First-principles data

[HISS] Ag5Cu3 intermetallic [No. 10], +0.8% biaxial strain in the (001) plane: DOS within ~0.2 eV of EF = 0.240 states/eV per atom